r²SCAN ΔSCF on r²SCAN+rVV10 geometries run on hydroxylated monoclinic HfO2(-111), with 2.3 terminal OH and 2.3 bridging OH per nm², O atom (in C4FeO4; bonded to C; one of 2 alike) of the adsorbed product of the step Fe(CO)5 → Fe(CO)4* + CO, coverage 0.76 per nm² (remark: its lab check passed, but had no case like this; the product may have lower forms; less sure, as electrons probably drifted into a level that the hole pulls down) finished: core-level O 1s binding energy (from the vacuum level of the adsorbate-free surface, calibrated to one measured line) = 538.65 eV, core-level O 1s binding-energy shift (relative to the substrate's own line) = 3.44 eV, final-state (screening) part of the O 1s shift (relative to the substrate's own line) = 0.95 eV
PBEsol ΔSCF on r²SCAN+rVV10 geometries run on hydroxylated monoclinic ZrO2 (-111) facet with 4.5 μ-OH groups per nm², surface O atom (bonded to 3 Zr, and to Zr of the adsorbate; 1.0 Å below the adsorbate-free surface's top heavy atom) beside the adsorbed product of the step O-Zr(C5H5)(NMe2)2* → O-ZrH(C5H5)(NMe2)* + MeN=CH2 (earlier: ZrCp(NMe2)3 binds at O-H and loses NMe2 as HNMe2), coverage 0.75 per nm² (remark: its lab check passed, but had no case like this; the product may have lower forms) finished: core-level O 1s binding energy (from the vacuum level of the adsorbate-free surface, calibrated to one measured line) = 534.82 eV, core-level O 1s binding-energy shift (relative to the substrate's own line) = -0.01 eV
HSE06 ΔSCF on r²SCAN+rVV10 geometries run on clean (111) surface of Cu2O, surface O atom (bonded to 3 Cu, and to Si of the adsorbate; 0.1 Å above the adsorbate-free surface's top heavy atom) beside reacted SiCl4 (split into Cl3Si (on Cu and O) and Cl (on Cu)), coverage 0.81 per nm² (remark: its lab check passed, but had no case like this; another termination may be more stable; the surface is metastable, as it has a lower form; includes a rearrangement of the slab; other products may be lower) finished: core-level O 1s binding energy (from the vacuum level of the adsorbate-free surface, calibrated to one measured line) = 537.35 eV, core-level O 1s binding-energy shift (relative to the substrate's own line) = 1.68 eV
PBEsol ΔSCF on r²SCAN+rVV10 geometries run on pristine bixbyite-type In2O3(111), O atom (bonded to H and C, and to In of the surface; donating an H bond to O) of intact adsorbed hexafluoroacetylacetone (enol), coverage 0.56 per nm² (remark: its lab check passed, but had no case like this) finished: core-level O 1s binding energy (from the vacuum level of the adsorbate-free surface, calibrated to one measured line) = 537.99 eV, core-level O 1s binding-energy shift (relative to the substrate's own line) = 2.89 eV
r²SCAN ΔSCF on r²SCAN+rVV10 geometries run on α-cristobalite SiO2(101) with 4.9 single silanols per nm², surface O atom (bonded to H and Si, and to In of the adsorbate; donating an H bond to O; 0.1 Å below the adsorbate-free surface's top heavy atom) beside intact adsorbed InI3, coverage 0.61 per nm² (remark: its lab check passed, but had no case like this) finished: core-level O 1s binding energy (from the vacuum level of the adsorbate-free surface, calibrated to one measured line) = 539.08 eV, core-level O 1s binding-energy shift (relative to the substrate's own line) = 1.11 eV, initial-state part of the O 1s shift (relative to the substrate's own line) = 1.24 eV, final-state (screening) part of the O 1s shift (relative to the substrate's own line) = -0.13 eV
PBEsol ΔSCF on r²SCAN+rVV10 geometries run on non-crystalline InGaZnO4 carrying 6.9 OH per nm² of surface, surface O atom (bonded to Zn and Ga, and to Ta of the adsorbate; 0.6 Å below the adsorbate-free surface's top heavy atom) beside the adsorbed product of the step O-Ta(NMe2)4* + H2O → O-Ta(NMe2)3(OH)* + HNMe2 (earlier: Ta(NMe2)5 binds at O-H and loses NMe2 as HNMe2), coverage 0.86 per nm² (remark: its lab check passed, but had no case like this; one small patch, and a learned potential made the glass; the surface is metastable, as it has a lower form; the product may have lower forms) finished: core-level O 1s binding energy (from the vacuum level of the adsorbate-free surface, calibrated to one measured line) = 534.97 eV, core-level O 1s binding-energy shift (relative to the substrate's own line) = 0.33 eV
r²SCAN ΔSCF on r²SCAN+rVV10 geometries run on bare Ir(111), O atom (in O3Ru; bonded to Ru) of the adsorbed product of the step RuO4 → RuO3* + O*, coverage 0.98 per nm² (remark: its lab check passed, but had no case like this; the product may have lower forms) finished: core-level O 1s binding energy (from the Fermi level, calibrated to one measured line) = 529.28 eV
r²SCAN ΔSCF on r²SCAN+rVV10 geometries run on hydroxyl-terminated wurtzite ZnO(0001) with bridging OH at a surface density of 5.6 nm⁻², surface O atom (bonded to Zn, and to Si of the adsorbate; accepting an H bond from O; 0.6 Å above the adsorbate-free surface's top heavy atom) beside reacted SiH3(NiPr2) (split into C6H16NSi (on O) and H (on Zn)), coverage 0.92 per nm² (remark: its lab check passed, but had no case like this; the slab has an unscreened polarization field; the slab's own field lowers the top's lines by roughly 0.2 eV against the substrate's; other products may be lower) finished: core-level O 1s binding energy (from the vacuum level of the adsorbate-free surface, calibrated to one measured line) = 533.81 eV, core-level O 1s binding-energy shift (relative to the substrate's own line) = 0.54 eV, initial-state part of the O 1s shift (relative to the substrate's own line) = -0.28 eV
r²SCAN ΔSCF on r²SCAN+rVV10 geometries run on (001)-oriented anatase TiO2 after surface hydroxylation (4.7 × 10¹⁴ terminal OH groups/cm²), surface O atom (bonded to Ti, and to Ti of the adsorbate; 0.4 Å above the adsorbate-free surface's top heavy atom) beside the adsorbed product of the step O-H* + TiCl4 → O-TiCl3* + HCl, coverage 0.78 per nm² (remark: its lab check passed, but had no case like this; the real surface's full reconstruction is left out; the product may have lower forms) finished: core-level O 1s binding energy (from the vacuum level of the adsorbate-free surface, calibrated to one measured line) = 535.65 eV, core-level O 1s binding-energy shift (relative to the substrate's own line) = -0.01 eV, initial-state part of the O 1s shift (relative to the substrate's own line) = -0.17 eV, final-state (screening) part of the O 1s shift (relative to the substrate's own line) = 0.16 eV
r²SCAN ΔSCF on r²SCAN+rVV10 geometries run on bare Ru(0001) slab, O atom (in CO; bonded to C) of the adsorbed product of the step W(CO)6 → W(CO)5* + CO*, coverage 0.99 per nm² (remark: its lab check passed, but had no case like this; the product may have lower forms) finished: core-level O 1s binding energy (from the Fermi level, calibrated to one measured line) = 531.71 eV
r²SCAN ΔSCF on r²SCAN+rVV10 geometries run on dimerized Ge(100) (2×1) fully covered by OH/H pairs, one per dimer, with the OH groups in line along one side of the row, surface O atom (bonded to H and Ge, and to In of the adsorbate; 1.1 Å below the adsorbate-free surface's top heavy atom) beside reacted InMe3 (split into C2H6In (on O) and CH3 (on Ge)), coverage 0.78 per nm² (remark: its lab check passed, but had no case like this; other products may be lower) finished: core-level O 1s binding energy (from the vacuum level of the adsorbate-free surface, calibrated to one measured line) = 535.60 eV
r²SCAN ΔSCF on r²SCAN+rVV10 geometries run on bare NiSi(010), in the setting Pnma, whose b is the shortest axis, O atom (bonded to C; one of 5 alike) of intact adsorbed Cr(CO)6, coverage 0.89 per nm² (remark: its lab check passed, but had no case like this; the thin slab distorts; the surface is metastable, as it has a lower form; at best metastable, as a reacted form is lower) finished: core-level O 1s binding energy (from the Fermi level, calibrated to one measured line) = 532.80 eV